{"compound": "TaAuAg", "space_group": "P4/nmm", "system": "(110) surface, 8.1 Å film", "method": "vdW-DF3-opt2", "workfunction [eV]": 4.79}
{"compound": "Ba3Sr2Ca(100) slab", "space_group": "Cmmm", "system": "9.9 Å slab", "method": "DFT (PBEsol)", "workfunction [eV]": 2.49}
{"compound": "NbSn3S8", "space_group": "P2/m", "system": "two-dimensional crystal, 2L", "method": "HSE06+D3(BJ)", "workfunction [eV]": 5.80}
{"compound": "In2GeSTe2(110) slab", "space_group": "I4mm", "system": "11.8 Å slab", "method": "MS0", "remark": "doubtful", "workfunction [eV]": 4.19}